r2SCAN-D4//ωB97X-D3(BJ) gives the gas-phase dissociative ionization e⁻ + ZnMe(CH2SiMe3) → ZnMe + CH2SiMe3⁺ (rearranged) + 2 e⁻ (remark: not checked against measurements) a thermochemical threshold E_th(0 K) of 9.55 eV. LAK on r2SCAN geometries gives a Ga atom (bonded to 4 O; 1.55 Å from the defect) at an O vacancy (charge +2; the missing O was bonded to 1 In and 2 Ga; nearest metals Ga at 1.6 Å, Ga at 2.1 Å, In at 2.3 Å, In at 3.3 Å and Zn at 3.6 Å) in amorphous InGaZnO4 (cooled at 270 K/ps) (remark: such values missed their lab check; a learned potential made the glass; includes a lasting rearrangement of the glass) a ⁷¹Ga quadrupole coupling constant (C_Q) of -14.4 MHz. HSE06 (relaxed in HSE06) gives amorphous indium gallium zinc oxide (In:Ga:Zn = 2:2:1 in atomic ratio) with interstitial fluorine (at a site where it rests at charge -1 as a fluoride ion, with F bonded to Zn at 1.99 Å, In at 2.20 Å, In at 2.41 Å, Fermi level at the conduction band minimum, against ½F2) (remark: a learned potential made the glass; not checked against measurements; one site in one model) a formation energy in charge state -1 of -2.82 eV. transition-state theory on r2SCAN+rVV10 gives the reaction RuCpEt(CO)2 → Ru(C5H5)Et(CO)* + CO (RuCpEt(CO)2 = dicarbonyl(cyclopentadienyl)(ethyl)ruthenium) on AlN(0001), with NH2 on three in four of the top Al atoms and NH3 on the rest (1.00 nm² cell, gas at 10 Pa) (remark: this method missed its lab check on sticking probabilities; a lower path may exist; the polar slab has an unscreened field) an Arrhenius activation energy of the reaction from the adsorbed state at 250 °C of 2.20 eV, a log10 of the prefactor of the reaction from the adsorbed state in s⁻¹ at 250 °C of 13.8, a log10[k(250 °C)/s⁻¹] for the adsorbed precursor state reacting of -7.4, a log10 k_r (reverse reaction, k_r in s⁻¹) at 250 °C of 7.5 and a log10 of the reaction probability at 250 °C of -19.8.